Calculated properties

[DFT-r2SCAN] Si (space group Fd-3m), Co on Si's site at the perfect 60° dislocation, Burgers vector 1/2⟨110⟩, line along ⟨110⟩, glide plane (111), core structure: glide set, with a 5/7 ring and its core atoms paired along the line, one defect per 15.4 Å of line (remark: this method missed its lab check): binding energy to the dislocation (positive if they attract, charge 0) = 1.48 eV
[DFT-r2SCAN] InP (space group F-43m), interstitial H at the In core of the 90° Shockley partial, Burgers vector 1/6⟨112⟩, line along ⟨110⟩, glide plane (111), core structure: glide set, with the double-period reconstruction, one defect per 16.7 Å of line (remark: this method missed its lab check in Si; includes the potential of a charged line, which depends on the cell): binding energy to the dislocation (positive if they attract, Fermi level 0.54 eV above the valence band) = 1.19 eV, binding energy to the dislocation (positive if they attract, Fermi level 1.03 eV above the valence band) = 1.19 eV
[DFT-r2SCAN] GaAs (space group #216), Se_As at the Ga core of the 30° Shockley partial dislocation, Burgers vector 1/6⟨112⟩, line along ⟨110⟩, glide plane (111), core structure: glide set, with its core atoms paired along the line, one defect per 16.0 Å of line (remark: this method missed its lab check in Si; includes the potential of a charged line, which depends on the cell): binding energy to the dislocation (positive if they attract, charge +1) = 0.35 eV
[dielectric-dependent r2SCAN hybrid on r2SCAN geometries] SiC (space group #216), hydrogen interstitial at the Si-core 90-degree Shockley partial, Burgers vector 1/6⟨112⟩, line along ⟨110⟩, glide plane (111), core structure: glide set, with the double-period reconstruction, one defect per 12.3 Å of line (remark: the same calculation in r2SCAN missed its lab check in Si): binding energy to the dislocation (positive if they attract, charge +1) = 1.49 eV